Calculated properties

Compound, Symmetry, System, Functional, Remark, Result, experimental value
magnesium calcium oxide (Mg4CaO5), Immm, -, SevenNet-l3i5+D3(BJ) (machine-learned potential), -, VRH shear modulus G 99.34 GPa; Young's modulus (Voigt–Reuss–Hill average) 241.1 GPa; VRH Poisson's ratio 0.213; v_L (polycrystal) 8.806 km s⁻¹; S-wave velocity of the polycrystalline material 5.316 km s⁻¹; elastic Debye temperature θ_D 805.1 K, -
palladium nickel telluride (PdNiTe4), P2/m, +3% biaxial strain in the (001) plane, PBE+D3(BJ), -, DOS within ~0.2 eV of E_F 0.507 states/eV per atom; elastic strain energy 12.85 meV/atom; average of the two in-plane principal stresses (tension taken as positive) 2.897 GPa, -
CsLiTa2O6, Amm2, -, MACE-MPA-0 (machine-learned potential), -, V/N 14 Å3/atom, -
V3GeTe5Se, Fmm2, +3% shear strain between [010] and [001], GGA-PBE, -, calculated band gap 0.3 eV, -
ZrSc2GeO7, Cmc21, -, TPSS, doubtful: it includes the strain energy of another functional's geometry, heat of formation -2.9 eV atom⁻¹, -
ordered SnS0.5Se0.5, Pmm2, -, WC, -, calculated band gap 0.0 eV, -
ordered Sn0.2Si0.8C, I-4, -, GGA-PBEsol, -, V/N 11 Å3/atom, -
rutile ZnF2, P42/mnm, -, GW (G₀W₀@PBE), -, "calculated direct gap E_g,dir 6.722 eV", band gap 7.0 eV